{"compound": "gaseous BaS", "system": "name: barium monosulfide", "method": "PBE0-D3(BJ)//ωB97X-D3(BJ)", "remark": "not checked against measurements", "vertical ionization energy [eV]": 6.64, "adiabatic ionization energy [eV]": 6.39, "vertical electron affinity [eV]": 0.78, "adiabatic electron affinity [eV]": 0.85, "anion vertical detachment energy [eV]": 0.86}